Calculated properties

Formula; Space group; measured; Method; ΔEf [eV per atom]
Co9Mn2Sc; R-3m; -; r2SCAN meta-GGA; -0.10
Ga6MgZn2; C2/c; -; r2SCAN meta-GGA; 0.03
Br6CeNp; C2/m; -; r2SCAN+rVV10; -1.97
C13H15N3O3; Cc; -; r2SCAN+rVV10; -0.28
AsHRa; R3m; -; r2SCAN+rVV10; -0.82
O12PuTl4U3; C2/m; -; r2SCAN+U; -2.66
HgS; I-43m; HgS (α (cinnabar), P3121): formation enthalpy -58.2 kJ/mol (298 K); r2SCAN+rVV10; -0.05
Ba2Ir3MnO12; R-3m; -; r2SCAN meta-GGA; -1.56
In2La3Mg3Tl; P-62m; -; r2SCAN meta-GGA; -0.52
NpO8P2Rb3; P-3m1; -; r2SCAN+U; -2.75
MnNa2O4Y; C2/c; -; r2SCAN+U; -2.52
BaCu2Ga4Pd; R-3m; -; r2SCAN meta-GGA; -0.35
K2Mo3O12Th; C2/c; -; r2SCAN meta-GGA; -2.57
HfCu2Ga2; I4/mmm; -; r2SCAN meta-GGA; -0.26
Pb3S2Se; C2/c; -; r2SCAN+rVV10; -0.67
Ni3V2S8; Pbam; -; r2SCAN meta-GGA; -0.76